gas-phase EI fragmentation CH₂ClCH₂Cl + e⁻ → [CH₂ClCH₂]⁺ (rearrangement ion) + Cl + 2e⁻, parent molecule: 1,2-dichloroethane / r²SCAN-D4//ωB97X-D3(BJ) / thermochemical reaction threshold ΔE(0 K) 11.08 eV